Computed values

When the reaction O-H* + Ru(EtCp)2 → O-Ru(EtCp)* + EtCpH (Ru(EtCp)2 = bis(ethylcyclopentadienyl)ruthenium) at a full inhibitor layer of CF3COOH (bound by CF3COOH + OH* → C2O2F3* + H2O; 3.4 per nm²), less one molecule per cell, on amorphous SiO2 surface with an OH density of 4.1 nm⁻² (1.45 nm² periodic slab, gas held at 10 Pa) is calculated with transition-state theory on rev-vdW-DF2//r2SCAN+rVV10 (remark: not checked against measurements; an unconfirmed saddle; one patch of a glass that a learned potential made; the separated products may be too high; the slab has a lower form; with estimated vibrations), the log10 of the net rate per site in s⁻¹, ignoring competing reactions (150 °C) is -26.4, the log10 of the net rate per site in s⁻¹, ignoring competing reactions (250 °C) is -22.0 and the log10 of the net rate per site in s⁻¹, ignoring competing reactions (350 °C) is -19.0.
We ran transition-state theory on optB88-vdW//r2SCAN+rVV10 on the reaction pyridine → C5H4N* + H* (by C-H scission) on Pt (111), bare (1.07 nm² periodic slab, gas held at 10 Pa) (remark: r2SCAN+rVV10 missed its lab check on sticking probabilities; assumes that the H is carried off; its electronic state is in doubt) and found that its log10 of the net rate per site in s⁻¹, ignoring competing reactions (150 °C) is 4.5, its log10 of the net rate per site in s⁻¹, ignoring competing reactions (250 °C) is 4.4, its log10 of the net rate per site in s⁻¹, ignoring competing reactions (350 °C) is 4.4 and its log10 of the net rate per site in s⁻¹, ignoring competing reactions (450 °C) is 4.2.
When the reaction O-H* + Mo(MeCp)(CO)2(NO) → O-Mo(CO)2(NO)* + MeCpH (Mo(MeCp)(CO)2(NO) = dicarbonyl(methylcyclopentadienyl)(nitrosyl)molybdenum) at a full inhibitor layer of bis(dimethylamino)dimethylsilane (bound by SiMe2(NMe2)2 + H* → SiC4H12N* + C2H7N; 1.8 per nm²) on amorphous Al2O3 with 7.2 OH per nm² (1.11 nm² cell, gas at 10 Pa) is calculated with transition-state theory on ωB97M-V//r2SCAN+rVV10 (remark: not checked against measurements; an unconfirmed saddle; one patch of a glass that a learned potential made; the slab has a lower form; with estimated vibrations), the log10 of the net rate per site in s⁻¹, ignoring competing reactions (150 °C) is -23.5, the log10 of the net rate per site in s⁻¹, ignoring competing reactions (250 °C) is -19.4 and the log10 of the net rate per site in s⁻¹, ignoring competing reactions (350 °C) is -16.6.
When the reaction Mo(PhEt)2 → Mo(PhEt)* + PhEt* (Mo(PhEt)2 = bis(ethylbenzene)molybdenum) at a full inhibitor layer of butanethiol (bound by BuSH → C4H9S* + ½ H2; 5.6 per nm²) on clean TiN(100) (1.78 nm² periodic slab, gas held at 10 Pa) is calculated with transition-state theory on r2SCAN+rVV10 (remark: not checked against measurements; a structure isn't fully relaxed; from a constrained structure, not a true saddle; its electronic state is in doubt; the final products' energy is unknown; the inhibitors move aside, over an unknown barrier; the reference layer relaxed to a lower form; with estimated vibrations), the log10 of the net rate per site in s⁻¹, ignoring competing reactions (150 °C) is -113.7, the log10 of the net rate per site in s⁻¹, ignoring competing reactions (250 °C) is -92.4 and the log10 of the net rate per site in s⁻¹, ignoring competing reactions (350 °C) is -77.8.
We ran transition-state theory on r2SCAN+rVV10 on the reaction MoCl5 → MoCl4* + Cl* at a full inhibitor layer of trichloro(propyl)silane (bound by Si(nPr)Cl3 → SiC3H7* + 3 Cl*; 2.0 per nm²), less one molecule per cell, on Mo (110), bare (1.54 nm² periodic slab, gas held at 10 Pa) (remark: not checked against measurements; an unconfirmed saddle; the inhibitors move aside, over an unknown barrier; the product can fall back, so it assumes a further step that takes 1 s; the reference layer relaxed to a lower form; with estimated vibrations) and found that its log10 of the net rate per site in s⁻¹, ignoring competing reactions (250 °C) is 2.7, its log10 of the net rate per site in s⁻¹, ignoring competing reactions (400 °C) is 2.1 and its log10 of the net rate per site in s⁻¹, ignoring competing reactions (550 °C) is 1.7.
We ran transition-state theory on optB88-vdW//r2SCAN+rVV10 on the reaction SiH2I2 → SiH2I* + I* on Cu (111), bare (0.88 nm² periodic slab, gas held at 10 Pa) (remark: r2SCAN+rVV10 missed its lab check on sticking probabilities; an upper limit; no saddle was found; the adsorbed molecule has a nearly broken bond) and found that its log10 of the net rate per site in s⁻¹, ignoring competing reactions (150 °C) is 4.2, its log10 of the net rate per site in s⁻¹, ignoring competing reactions (250 °C) is 4.1, its log10 of the net rate per site in s⁻¹, ignoring competing reactions (350 °C) is 3.2 and its log10 of the net rate per site in s⁻¹, ignoring competing reactions (450 °C) is 1.1.
We ran transition-state theory on r2SCAN+rVV10 on the reaction [C2H5S]* + Hf(NMe2)4 → NMe2* + [C2H5S]Hf(NMe2)3 (Hf(NMe2)4 = tetrakis(dimethylamido)hafnium) at a full inhibitor layer of diethyl sulfide (bound by Et2S → C2H5S* + C2H5*; 2.7 per nm²), less one molecule per cell, on W (110), bare (1.48 nm² periodic slab, gas held at 10 Pa) (remark: not checked against measurements; from a constrained structure, not a true saddle; the products lie above the transition state; with estimated vibrations) and found that its log10 of the net rate per site in s⁻¹, ignoring competing reactions (150 °C) is -10.8, its log10 of the net rate per site in s⁻¹, ignoring competing reactions (250 °C) is -10.1 and its log10 of the net rate per site in s⁻¹, ignoring competing reactions (350 °C) is -9.5.
When the reaction [C2H3O2]* + HfCl4 → Cl* + [C2H3O2]HfCl3 at a full inhibitor layer of acetic acid (bound by AcOH + OH* → C2H3O2* + H2O; 3.4 per nm²), less one molecule per cell, on amorphous WO3 with 4.1 OH per nm² (a model of tungsten's native oxide) (1.46 nm² cell, gas at 10 Pa) is calculated with transition-state theory on optB88-vdW//r2SCAN+rVV10 (remark: not checked against measurements; a structure isn't fully relaxed; from a constrained structure, not a true saddle; in the adsorbed product the ligand only bridges to the surface; one patch of a glass that a learned potential made; with estimated vibrations), the log10 of the net rate per site in s⁻¹, ignoring competing reactions (150 °C) is -1.9, the log10 of the net rate per site in s⁻¹, ignoring competing reactions (250 °C) is 0.6 and the log10 of the net rate per site in s⁻¹, ignoring competing reactions (350 °C) is 0.8.
We ran transition-state theory on ωB97M-V//r2SCAN+rVV10 on the reaction O-H* + MoOF4 → O-MoF4(OH)* on amorphous MoO3 surface bearing 4.1 OH groups per square nanometer, a model of the native oxide on Mo metal (1.46 nm² periodic slab, gas held at 10 Pa) (remark: r2SCAN+rVV10 missed its lab check on sticking probabilities; an upper limit; from a constrained structure, not a true saddle; one patch of a glass that a learned potential made; the product can fall back, so it assumes a further step that takes 1 s; with estimated vibrations) and found that its log10 of the net rate per site in s⁻¹, ignoring competing reactions (150 °C) is -15.2, its log10 of the net rate per site in s⁻¹, ignoring competing reactions (250 °C) is -14.8, its log10 of the net rate per site in s⁻¹, ignoring competing reactions (350 °C) is -14.5 and its log10 of the net rate per site in s⁻¹, ignoring competing reactions (450 °C) is -14.3.
When the reaction [C2H5O]* + Ru(EtCp)2 → EtCp* + [C2H5O]Ru(EtCp) (Ru(EtCp)2 = bis(ethylcyclopentadienyl)ruthenium) at a full inhibitor layer of ethanol (bound by EtOH + OH* → C2H5O* + H2O; 4.1 per nm²) on amorphous TiO2 surface with an OH density of 4.1 nm⁻² (1.46 nm² periodic slab, gas held at 10 Pa) is calculated with transition-state theory on HSE06-D3(BJ)//r2SCAN+rVV10 (remark: not checked against measurements; no saddle was found; one patch of a glass that a learned potential made; the products lie above the transition state; with estimated vibrations), the log10 of the net rate per site in s⁻¹, ignoring competing reactions (150 °C) is -27.7, the log10 of the net rate per site in s⁻¹, ignoring competing reactions (250 °C) is -21.7 and the log10 of the net rate per site in s⁻¹, ignoring competing reactions (350 °C) is -17.7.
When the reaction O-H* + MoCl5 → O-MoCl4* + HCl at a full inhibitor layer of butylphosphonic acid (bound by BuPO3H2 + OH* → PC4H10O3* + H2O; 3.3 per nm²), less one molecule per cell, on amorphous HfO2 surface with an OH density of 6.7 nm⁻² (1.19 nm² periodic slab, gas held at 10 Pa) is calculated with transition-state theory on rev-vdW-DF2//r2SCAN+rVV10 (remark: not checked against measurements; a product has no bond to the surface, and might desorb; from a constrained structure, not a true saddle; one patch of a glass that a learned potential made; the separated products may be too high; with estimated vibrations), the log10 of the net rate per site in s⁻¹, ignoring competing reactions (250 °C) is 3.7, the log10 of the net rate per site in s⁻¹, ignoring competing reactions (400 °C) is 2.5 and the log10 of the net rate per site in s⁻¹, ignoring competing reactions (550 °C) is 1.7.
We ran transition-state theory on rev-vdW-DF2//r2SCAN+rVV10 on the reaction Zr(NMe2)4 → Zr(NMe2)3* + NMe2* (Zr(NMe2)4 = tetrakis(dimethylamido)zirconium) on Ru (0001), bare (1.01 nm² periodic slab, gas held at 10 Pa) (remark: this method missed its lab check on sticking probabilities; crowded by its periodic images; the product can fall back, so it assumes a further step that takes 1 s; with estimated vibrations) and found that its log10 of the net rate per site in s⁻¹, ignoring competing reactions (150 °C) is 1.2, its log10 of the net rate per site in s⁻¹, ignoring competing reactions (250 °C) is 0.9, its log10 of the net rate per site in s⁻¹, ignoring competing reactions (350 °C) is 0.7 and its log10 of the net rate per site in s⁻¹, ignoring competing reactions (450 °C) is 0.6.
We ran transition-state theory on rev-vdW-DF2//r2SCAN+rVV10 on the reaction O-H* + Hf(MeCp)2Me(OMe) → O-Hf(MeCp)2Me* + MeOH (Hf(MeCp)2Me(OMe) = methoxo(methyl)bis(methylcyclopentadienyl)hafnium) on Cu2O(100) surface bearing 5.6 bridging OH groups per nm², representing the native oxide of copper (1.43 nm² periodic slab, gas held at 10 Pa) (remark: this method missed its lab check on sticking probabilities) and found that its log10 of the net rate per site in s⁻¹, ignoring competing reactions (150 °C) is -1.5, its log10 of the net rate per site in s⁻¹, ignoring competing reactions (250 °C) is -2.1, its log10 of the net rate per site in s⁻¹, ignoring competing reactions (350 °C) is -2.4 and its log10 of the net rate per site in s⁻¹, ignoring competing reactions (450 °C) is -2.7.
We ran transition-state theory on rev-vdW-DF2//r2SCAN+rVV10 on the reaction N-H* + MoCl5 → N-MoCl4* + HCl at a full inhibitor layer of hexafluoroacetylacetone (enol) (bound by Hhfac + NH2* → C5HO2F6* + NH3; 1.7 per nm²) on a-Si3N4 slab terminated by NH2 (4.3 nm⁻²) and NH (4.3 nm⁻²) (1.16 nm² periodic slab, gas held at 10 Pa) (remark: not checked against measurements; its edge-sharing tetrahedra may be unusually reactive; one patch of a glass that a learned potential made; the slab has a lower form; with estimated vibrations) and found that its log10 of the net rate per site in s⁻¹, ignoring competing reactions (250 °C) is -9.7, its log10 of the net rate per site in s⁻¹, ignoring competing reactions (400 °C) is -7.8 and its log10 of the net rate per site in s⁻¹, ignoring competing reactions (550 °C) is -6.6.
We ran transition-state theory on r2SCAN+rVV10 on the reaction SiH2Cl2 → SiH2Cl* + Cl* on adsorbate-free Si0.5Ge0.5(100) with p(2×2) dimer buckling (1.22 nm² periodic slab, gas held at 10 Pa) (remark: this method missed its lab check on sticking probabilities; a by-product's leaving isn't counted; a lower path may exist; a lower, reacted state exists; one random arrangement of the alloy; the product can fall back, so it assumes a further step that takes 1 s) and found that its log10 of the net rate per site in s⁻¹, ignoring competing reactions (150 °C) is 2.6, its log10 of the net rate per site in s⁻¹, ignoring competing reactions (250 °C) is 2.1, its log10 of the net rate per site in s⁻¹, ignoring competing reactions (350 °C) is 1.6 and its log10 of the net rate per site in s⁻¹, ignoring competing reactions (450 °C) is 0.4.
When the reaction O-H* + Ru(EtCp)2 → O-Ru(EtCp)* + EtCpH (Ru(EtCp)2 = bis(ethylcyclopentadienyl)ruthenium) at a full inhibitor layer of acetylacetone (enol) (bound by Hacac + OH* → C5H7O2* + H2O; 3.0 per nm²) on hydroxylated (-111) surface of monoclinic ZrO2, with 4.5 bridging OH groups per nm² (1.33 nm² periodic slab, gas held at 10 Pa) is calculated with transition-state theory on r2SCAN+rVV10 (remark: not checked against measurements; from a constrained structure, not a true saddle; the final products' energy is unknown; with estimated vibrations), the log10 of the net rate per site in s⁻¹, ignoring competing reactions (150 °C) is -58.5, the log10 of the net rate per site in s⁻¹, ignoring competing reactions (250 °C) is -47.7 and the log10 of the net rate per site in s⁻¹, ignoring competing reactions (350 °C) is -40.3.
When the reaction Ru(tmm)(CO)3 → Ru(tmm)(CO)2* + CO (Ru(tmm)(CO)3 = tricarbonyl(trimethylenemethane)ruthenium) at a full inhibitor layer of aniline (bound by aniline + OH* → C6H6N* + H2O; 3.9 per nm²), less one molecule per cell, on amorphous Ta2O5 with 4.7 OH per nm² (1.27 nm² cell, gas at 10 Pa) is calculated with transition-state theory on optB88-vdW//r2SCAN+rVV10 (remark: not checked against measurements; one patch of a glass that a learned potential made; the slab has a lower form; with estimated vibrations), the log10 of the net rate per site in s⁻¹, ignoring competing reactions (150 °C) is -14.4, the log10 of the net rate per site in s⁻¹, ignoring competing reactions (250 °C) is -11.8 and the log10 of the net rate per site in s⁻¹, ignoring competing reactions (350 °C) is -10.0.
When the reaction RuCp2 → C10H9Ru* + H* (by C-H scission, and then H2O leaves to the gas, taking the surface's OH with it; RuCp2 = bis(cyclopentadienyl)ruthenium) on wurtzite-structure (B4) CoO(0001) with 5.7 bridging OH per nm², standing in for the native oxide of cobalt (1.40 nm² periodic slab, gas held at 10 Pa) is calculated with transition-state theory on optB88-vdW//r2SCAN+rVV10 (remark: r2SCAN+rVV10 missed its lab check on sticking probabilities; a higher saddle may lie on the way; an unconfirmed saddle; an upper limit; from a constrained structure, not a true saddle; this method nearly closes the oxide's gap), the log10 of the net rate per site in s⁻¹, ignoring competing reactions (150 °C) is 0.4, the log10 of the net rate per site in s⁻¹, ignoring competing reactions (250 °C) is 0.7, the log10 of the net rate per site in s⁻¹, ignoring competing reactions (350 °C) is 0.8 and the log10 of the net rate per site in s⁻¹, ignoring competing reactions (450 °C) is 0.9.
We ran transition-state theory on rev-vdW-DF2//r2SCAN+rVV10 on the reaction PCl3 → PCl2* + Cl* on H/Ge(100)-(2×1) at one H per dimer atom (1.28 nm² periodic slab, gas held at 10 Pa) (remark: this method missed its lab check on sticking probabilities; a lower path may exist; a structure isn't fully relaxed; other bonds change too; the product can fall back, so it assumes a further step that takes 1 s; the saddle may be that of another motion; with estimated vibrations) and found that its log10 of the net rate per site in s⁻¹, ignoring competing reactions (150 °C) is -18.3, its log10 of the net rate per site in s⁻¹, ignoring competing reactions (250 °C) is -14.7, its log10 of the net rate per site in s⁻¹, ignoring competing reactions (350 °C) is -13.1 and its log10 of the net rate per site in s⁻¹, ignoring competing reactions (450 °C) is -12.9.
We ran transition-state theory on rev-vdW-DF2//r2SCAN+rVV10 on the reaction Si-H* + BCl3 → Si-Cl* + BHCl2 on Si(100)-(2×1), with one H on each dimer atom (1.18 nm² cell, gas at 10 Pa) (remark: this method missed its lab check on sticking probabilities) and found that its log10 of the net rate per site in s⁻¹, ignoring competing reactions (150 °C) is -4.2, its log10 of the net rate per site in s⁻¹, ignoring competing reactions (250 °C) is -3.3, its log10 of the net rate per site in s⁻¹, ignoring competing reactions (350 °C) is -2.7 and its log10 of the net rate per site in s⁻¹, ignoring competing reactions (450 °C) is -2.3.